DFT results

Crystal; Space group; Theory; Energy of mixing ΔE_mix (reference states: Mg2BiSbN4 and Zn2BiSbN4, both in space group Pmn21) [meV atom⁻¹]
BiZnMgSbN4; Pc; DFT-PBEsol; 2.559